Calculated properties

m-HfO2, S–Ta defect pair (S_{O}–Ta_{Hf}), ground-state structure at each charge state q; r²SCAN (remark: its two charges lie on unlike sites or axes; not checked against measurements); transition level ε(0/+) measured from the VBM: 3.62 eV; linear pressure coefficient of ε(+1/0) − E_VBM: 15 meV/GPa; pressure coefficient of the (+1/0) transition level relative to the conduction band, as depth below the CBM: -10 meV/GPa
4H-SiC, vanadium replacing Si complexed with a Si vacancy defect, hk configuration on Si sites, total magnetic moment 1 μ_B for q = 0 and 2 μ_B for q = -1; DD-r2SCAN (remark: the same atoms are lower as another defect; the spin is unsure; may be a broken-symmetry spin state); transition level ε(−/0) measured from the VBM: 1.78 eV; transition level ε(−/0) measured down from the CBM: 1.73 eV